HCO adsorbed on Mo(110) precovered with 5.3 Br per nm², 1.12 nm² cell | rev-vdW-DF2 (remark: the layer rearranges into a higher form than its reference, and a lower one may exist) | net Bader charge on the adsorbate -1.19 e | work function change on adsorption -0.06 eV | highest harmonic wavenumber of the adsorbate 2942 cm-1
cyclo-C(CHCH₃)CHCHCHCHCH adsorption structure on Ru(101̄1) | rev-vdW-DF2 | net Bader charge on the adsorbate -0.56 e | work function change on adsorption (one adsorbate per 0.93 nm²) -1.12 eV | highest harmonic wavenumber of the adsorbate 3087 cm-1